First-principles data

formula	system	theory	remark	result
monoclinic HfO2	La incorporated on the Hf sublattice neighboring Zr incorporated on the Hf sublattice (LaHf–ZrHf), net spin 1 μB at charge 0 and 0 μB at charge -1	HSE	the host also self-traps holes; from an extrapolated curve; such barriers missed their lab check, and real ones can be far lower	hole capture barrier E_b (classical, CCD, initial charge state q = -1) 0.03 eV; ΔE_b for h⁺ capture (Marcus), initial charge state -1 0.06 eV
3C-SiC	Zn incorporated on the Si sublattice (ZnSi), net spin 3 μB at charge +1 and 2 μB at charge 0	HSE	the carrier changes its orbital on the way; from an extrapolated curve; such barriers missed their lab check, and real ones can be far lower	classical electron trapping barrier from configuration-coordinate potential energy curves, defect charge +1 before capture 1.74 eV; hole capture barrier E_b (classical, CCD, initial charge state q = 0) 0.00 eV